First-principles data

Pt5LiAg2 (space group #139), -1.5% biaxial strain parallel to (001) | PBEsol | cell volume per atom: 14.7 Å^3/atom